First-principles data

formula  symmetry  case  method  remark  m<sub>e</sub>* [m0]
Ca2MgH4Bi2O10  P-1  -  PBEsol  -  0.51
Mg3Cd4HgSe8  Pm  +1% biaxial strain in the (010) plane  revPBE+D3  -  0.12
clinoenstatite (MgSiO<sub>3</sub>)  P2<sub>1</sub>/c, #14  +1.6% biaxial strain in the (010) plane  PBEsol  -  0.42
ordered SnS<sub>1.5</sub>Se<sub>0.5</sub>  Pmc2<sub>1</sub>, #26  -  PBE+D3(BJ)  -  0.32
Pb<sub>3</sub>STe<sub>2</sub>  I4/mmm, #139  +0.8% biaxial strain in the (001) plane  PBE  -  0.17
monoclinic LiYO<sub>2</sub>  -  -3.6% uniaxial strain along [010]  PBEsol  -  0.49
TaVO<sub>5</sub> (tantalum vanadium oxide)  Cm, #8  +4.5% uniaxial strain along [100], other dimensions held  PBEsol  doubtful  4.41
GeHfO<sub>4</sub>  Cmmm, #65  -  rSCAN  -  0.37